Calculations on the orthorhombic TaNi₃(100)/cubic LiZn(111) interface, coincidence cell 3 with r2SCAN+rVV10 yield an interface separation energy of 2.40 J/m², a shortest interatomic distance across the interface of 2.32 Å and a ΔΦ (TaNi₃ relative to LiZn) of 2.09 eV.